According to RPBE//r2SCAN+rVV10, Si0.5Ge0.5(100) p(2×2) buckled-dimer surface with 4.9 Cl atoms nm⁻² adsorbed on the initially clean surface (1.23 nm² surface cell) (remark: one random arrangement of the alloy; r2SCAN+rVV10 missed its lab check on level shifts) has a change in vacuum level on surface modification, aligned to the potential in the slab interior of 0.88 eV.
According to PBEsol on HSE06 geometries, a complex of a lanthanum-for-hafnium substitution and a fluorine-for-oxygen substitution in zircon-type HfSiO4 (charge -1, spin 1/2, about Cs symmetry, nucleus: Si with 4 O at 1.64 to 1.68 Å, 2.87 Å from the atom with the most spin) (remark: this charge is never the stable one) has a net unpaired spin inside the atomic Voronoi polyhedron of 0.117 electrons.
According to r2SCAN+rVV10, the reaction 1/2 N2(g) → N(surface) on Ir(100) surface carrying 0.9 adsorbed nitrogen atoms per nm², with no termination before adsorption (1.18 nm² surface cell) (remark: this method missed its lab check) has a coverage-averaged reaction energy, 0 → this coverage of -0.28 eV.
At the r2SCAN+rVV10 level, AlN(0001), with OH on three in four of the top Al atoms and H2O on the rest, after adsorbing 4.0 HF per nm² (1.00 nm² cell) (remark: a rebuilt layer, which a real surface needn't reach; from a provisional projection; the polar slab has an unscreened field; the starting surface has a lower form) shows a bond-averaged F-Al ICOHP for added F atoms with Al coordination number 1 of -7.20 eV and a mean ICOBI per F–Al bond, added F with 1 Al neighbours of 0.58.
According to r2SCAN+rVV10, the etch step (*Ge)SiH2(OH) + HCl(g) → *GeH + SiH2Cl(OH)(g) (HCl breaking the last Si-Ge back bond) on Ge(111) with a single hydrogen atom chemisorbed on each first-layer germanium atom (1.25 nm² surface cell) has a dipole change Δμ per cell along the outward surface normal (TS minus starting surface) of -0.20 e Å, a Hirshfeld atomic charge q(Ge) of the reacting atom at the TS of 0.06 e, a Hirshfeld atomic charge q(Si) of the reacting atom at the TS of 0.35 e, a Hirshfeld atomic charge q(Cl) of the reacting atom at the TS of -0.22 e, a Hirshfeld atomic charge q(H) of the reacting atom at the TS of -0.03 e and a post-reaction outward dipole of the simulation cell minus that of the pre-reaction surface (any gas-phase product excluded) of 0.11 e Å.
At the harmonic transition-state theory on rev-vdW-DF2 level, the reaction MoCl5* → MoCl4* + Cl* on Mo(321) precovered with 7.2 Cl per nm² (1.11 nm² cell) (remark: this method missed its lab check on clean surfaces' barriers; the barrier may be too high, as the path starts above the reactants' lowest state; the layer rearranges into a higher form than its reference, and a lower one may exist; any barrier to entering the layer is left out; no saddle was found on the path) shows a decadic logarithm of the reactive sticking coefficient at 300 °C in the absence of blocking by the layer of 0.0.
At the r2SCAN+rVV10 level, a gain peak (mostly the O-H stretch of weakly hydrogen-bonded OH bonded to Si) in the infrared difference spectrum (after less before, reacting groups only, field normal to the surface, 20 cm-1 line width) of the step O-SiMe3* + AlMe3 → O-AlMe2* + SiMe4 (earlier: SiMe3(NMe2) binds at O-H and loses NMe2 as HNMe2) on α-cristobalite SiO2(101) surface with 4.9 single silanol groups per nm² (cell area 1.6 nm²) (remark: not checked against measurements; the product may have lower forms) shows an IR intensity increase ΔI per cell, as one line of the same peak height of 96 km/mol.
According to ωB97M-V/C-PCM//B3LYP-D4, Si-Si bond breaking in SiF2-Si by HF2⁻/NH4⁺ in water, edge site, ten-atom Si cage with H termination, (100)-face cluster model (associative reaction path, 1 M etchant as a preformed complex, 3 added explicit waters) (remark: this method missed its lab check) has a free energy of the pre-reaction complex with respect to the isolated reactants at 25 °C of 32.6 kJ/mol, a ΔG of TS1 for Si-F bond formation at 25 °C with respect to the separate reactants of 35.4 kJ/mol, a free energy of intermediate 1 (adduct) at 25 °C with respect to the separated reactants of 11.6 kJ/mol, a Gibbs free energy of the second intermediate (bond cleaved, new group on the central atom) relative to the separated reactants at 25 °C of 43.1 kJ/mol, a ΔG‡ of TS3 for Si–O formation with H transfer at 25 °C, measured from the separated reactants of 54.1 kJ/mol and a relative Gibbs energy of the post-reaction complex (25 °C, separated reactants as zero) of -111.6 kJ/mol.
According to hybrid DFT (HSE06), a complex of a boron-for-carbon substitution and an aluminum-for-silicon substitution in 4H-SiC (4H polytype, charge -1, spin 1/2, on the hexagonal site of Si and the quasi-cubic site of C, about Cs symmetry, nucleus: Si with 3 C at 1.89 to 1.91 Å and 1 B at 1.91 Å, 1.91 Å from the atom with the most spin, mean of 2 alike) has a net unpaired spin inside the atomic Voronoi polyhedron of 0.018 electrons, a s-projected spin magnetization within the atom's PAW sphere of -0.002 electrons and a d contribution to the site's PAW-sphere spin magnetisation of 0.009 electrons.
According to harmonic transition-state theory on rev-vdW-DF2, the reaction Nb(CH3)3Cl2* + Si* → Nb(CH3)3Cl* + SiCl* on Si-terminated NbSi2(10-12) precovered with 13.7 Si per nm² (surface cell area 1.53 nm²) (remark: this method missed its lab check on clean surfaces' barriers; an adsorbed state may be short-lived; a ligand has nearly left the adsorbed molecule; the surface itself rearranges; the layer has a lower arrangement that the search missed; may be too fast, as any rise to the separated fragments isn't counted) has a log10 of the site-normalized forward rate constant in s⁻¹ at unit coverages, 200 °C of 3.8, a log10 of the site-normalized forward rate constant in s⁻¹ at unit coverages, 300 °C of 5.3 and a log10 of the site-normalized forward rate constant in s⁻¹ at unit coverages, 400 °C of 6.3.
According to rev-vdW-DF2, the elementary step Pt(CH3)(CO)2* + * → Pt(CH3)(CO)* + CO* on Pt(111) (remark: this method puts whole depositions too far uphill; a ligand is bound by another atom than usual) has a reaction energy relative to isolated adsorbed species, without coadsorbate interactions of -0.32 eV.
At the HISS level, a rhodium-for-gallium substitution in β-Ga2O3 (C2/m, #12) (Ga site surrounded by 6 O atoms averaging 2.00 Å away, m_tot(q = +2) = 2 μB, m_tot(q = +1) = 1 μB) (remark: such values missed their lab check) shows a Franck–Condon shift dFC in charge state +2, from the geometry of charge state +1 of 0.78 eV, a Huang-Rhys parameter for charge state +2, from the relaxed geometry of charge state +1 of 16, an effective vibrational quantum ħΩ at charge +2 along the generalized coordinate Q between charge states +2 and +1 of 40 meV, a Franck–Condon shift dFC in charge state +1, from the geometry of charge state +2 of 0.84 eV, a Huang-Rhys parameter for charge state +1, from the relaxed geometry of charge state +2 of 16 and an effective vibrational quantum ħΩ at charge +1 along the generalized coordinate Q between charge states +2 and +1 of 43 meV.
At the ωB97M-V//r2SCAN+rVV10 level, the reaction Mn* + 2 Cl* + CH3COOH(g) → Mn vacancy + MnCl(CH3COO)(g) + HCl(g) at a top Mn atom (originally bonded to 5 Cl) on MnCl2(10-14) facet (1.58 nm² surface cell) (remark: r2SCAN+rVV10 missed its lab check on which materials etch) shows an overall reaction energy per removed atom of 3.21 eV.
According to PBEsol on r2SCAN geometries, vacancy-assisted rhenium migration in RuAl (Pm-3m, #221) (Al-site substitutional–vacancy pair, vacancy also on the Al site) (remark: the same calculation in r2SCAN missed its lab check; the vacancy wasn't relaxed in its final electronic state) has an Ea for diffusion at constant cv of 4.58 eV.
According to DFT (r2SCAN), a complex of a scandium-for-hafnium substitution and a fluorine-for-oxygen substitution in ferroelectric orthorhombic HfO2 (lowest-energy structure taken separately for each charge) (remark: not checked against measurements) has a relaxation volume of the defect with charge -2, electron chemical potential at the VBM of 5.3 Å^3, a relaxation volume ΔV_rel of the -2 charge state, Fermi energy at the conduction band edge of 1.7 Å^3, a strain derivative of the defect formation energy, dE_f/dε, for biaxial tension in the (001) plane, q = -2, EF at the VBM of 9 meV/% and a dE_f/dε (uniaxial stress ∥ [100], tensile ε > 0, q = -2, EF = E_VBM) of 39 meV/%.
At the HSE06 on r2SCAN geometries level, a Ga atom (bonded to 5 O; to 4 O without the defect; 3.71 Å from the defect) at interstitial H (charge -1; as H on metal; nearest metals Ga at 1.5 Å, Ga at 2.6 Å, Ga at 2.8 Å, Ga at 3.1 Å and Zn at 3.1 Å) in gallium zinc oxide (amorphous, 2 Ga per 1 Zn) (remark: such values missed their lab check; a learned potential made the glass; usually not the lowest form at this charge; includes a lasting rearrangement of the glass) shows a ⁷¹Ga quadrupole coupling C_Q (eQV_zz/h) of -7.9 MHz.
At the DFT (PBEsol) level, a cluster of 2 rhenium atoms on the otherwise adsorbate-free (110) face of rutile TiO2 (lowest-lying isomer found, unreacted with the support) (remark: the same calculation in r2SCAN+rVV10 missed its lab check; depends on the slab's thickness) shows a formation energy per metal atom (reference: bulk metal) of 3.63 eV and an Eb = (E_slab + n E_atom − E_cluster/slab)/n of 5.16 eV.
At the rev-vdW-DF2//r2SCAN+rVV10 level, the reaction Si-H* + Ta(NtBu)(NEt2)3 → Si-Ta(NtBu)(NEt2)2* + HNEt2 (ligand exchange on a hydrogen-ended surface) on Si(100)-(2×1), with one H on each dimer atom (1.18 nm² cell) (remark: not checked against measurements) shows an overall Ea (max. rise from any state to a later state, incl. desorption) of 0.90 eV.
According to transition-state theory on r2SCAN+rVV10 with PBEsol's prefactor, a single Al atom adsorbed at a close-packed step of Ta(110) (remark: this method missed its lab check on barriers; the program warned about an electronic state; the slab's magnetism may be an artefact) has a k_terrace per path for hopping (T = 25 °C) of 2e+06 s⁻¹, a k_terrace per path for hopping (T = 100 °C) of 3.8e+07 s⁻¹, a k_terrace per path for hopping (T = 250 °C) of 1.1e+09 s⁻¹ and a k_terrace per path for hopping (T = 400 °C) of 6.9e+09 s⁻¹.
At the r2SCAN on r2SCAN+rVV10 geometries level, a polar o-phase (Pca21) Hf0.5Zr0.5O2 (111) film with 5 layers of metal ions and vacuum on both sides (c polar axis, Hf and Zr ordered in alternate planes, 1 O²⁻ adions on the positive face and 1 O²⁻ vacancies on the negative face per 45 Å² cell) (remark: not checked against measurements; includes the effect of the field from its faces' net charge) shows a slab energy in excess of the bulk crystal divided by the total area of both surfaces of 1.434 J/m2, a ΔE_tot w.r.t. the bulk P21/c phase of 460.7 meV per cation and an E(film with charges on its faces) − E(bare film), per charge pair of 0.113 eV.
At the PBEsol on HSE06 geometries level, F on O's site next to Y on Zr's site in monoclinic ZrO2 (P21/c) (charge -1, spin 1/2, on the O site with 3 Zr at a mean 2.09 Å, about C1 symmetry, nucleus: Zr with 6 O at 2.09 to 2.30 Å and 1 F at 2.18 Å, with the most spin) (remark: hardly checked against measurements for such a metal; much of the isotropic part may be the PAW potential's error; the isotropic part is numerically unsure by about 3 MHz; the orbital term is left out, and may be large; the isotropic part lacks core polarization) shows a ⁹¹Zr isotropic hyperfine coupling constant of 31.7 MHz.
At the r2SCAN+rVV10 level, the Rh(111)/double-layer graphene coincidence interface containing Mo (most compressed Rh site, substitutional, solute density 1 per 0.81 nm², matching ratio 13:16 surface cells, θ = 13.9°, graphene strain of -1.6% and -1.6%) (remark: not checked against measurements; an idealized interface, with no sites tried inside the graphene) shows an E_seg relative to a substitutional site in bulk Rh (negative if bound) of -0.37 eV.
According to r2SCAN with HSE06 band edges, Se on N's site in GaAl7N8 (Cm) (an ordered alloy, on the 4b site with 3 Al + 1 Ga neighbours at a mean 1.90 Å, with the pure elements as reservoirs) (remark: a lower state may be missing; not converged with the cell's size; not checked against measurements) has a midgap formation energy of 3.65 eV and a stable charge state q at midgap EF of 1 e.
At the DFT (PBEsol) level, substitutional Zr (Au site) at the 1/2⟨110⟩ dislocation of edge character in Au (Fm-3m, #225) (b = 1/2⟨110⟩, line direction ⟨112⟩, slip plane (111), defect spacing of 10.0 Å along the line) shows a Zr nearest-neighbour distance in bulk of 2.88 angstrom and a q_Löwdin(Zr), bulk of -0.10 e.